Calculated properties

compound, symmetry, system, method, remark, result
Mo3Ag, Immm, -, HSE06, -, density of states within about 0.2 eV of the Fermi level 0.639 states/eV per atom; mean Fermi velocity 4.842 10⁵ m/s
AlZn3, R-3m, +1.5% (0001) biaxial strain, r2SCAN-L, -, density of states within about 0.2 eV of the Fermi level 0.289 states/eV per atom; mean Fermi velocity 13.62 10⁵ m/s
ZnAl2B6, P6/mmm, -, PBEsol, -, density of states within about 0.2 eV of the Fermi level 0.104 states/eV per atom
ZrV2B6, P6/mmm, on the lattice of NbV2B6, r²SCAN, -, density of states within about 0.2 eV of the Fermi level 0.332 states/eV per atom
Ti2TaAl3, Cmmm, -, LDA, -, density of states within about 0.2 eV of the Fermi level 0.696 states/eV per atom
TaMoGe2Si2, Amm2, -, AM05, -, density of states within about 0.2 eV of the Fermi level 0.281 states/eV per atom
Nb3W, Fm-3m, -, LDA, -, density of states within about 0.2 eV of the Fermi level 1.018 states/eV per atom; mean Fermi velocity 6.174 10⁵ m/s
BaCuAs2, R-3m, -, N12, -, density of states within about 0.2 eV of the Fermi level 0.594 states/eV per atom
AgAl4, R-3m, -, r²SCAN, -, density of states within about 0.2 eV of the Fermi level 0.291 states/eV per atom
BaPd2P2, P4/mmm, on the lattice of CaPd2P2, HSE06, -, density of states within about 0.2 eV of the Fermi level 0.250 states/eV per atom
PdNiGe2, Pmc21, keeping the CoNiGe2 lattice, r2SCAN+rVV10, -, density of states within about 0.2 eV of the Fermi level 0.254 states/eV per atom
Pt4NbW3, I4/mmm, -, optPBE-vdW, doubtful, density of states within about 0.2 eV of the Fermi level 0.740 states/eV per atom